DFT results

Task: estimate the r²SCAN on HSE06 geometries result for a pair made of substitutional lithium on the aluminum site and interstitial hydrogen (Li_Al–Hᵢ) in AlN (charge +1, spin 1, about Cs symmetry, nucleus: N with 4 Al at 1.88 to 1.90 Å, 2.92 Å from the atom with the most spin, mean of 2 alike) (remark: the ground state is unsure; in a test radical the isotropic part was over 25% off the all-electron value).
Answer: ¹⁴N isotropic hyperfine coupling constant 1.48 MHz and ¹⁴N anisotropic hyperfine constant b (A∥ = a + 2b) 1.24 MHz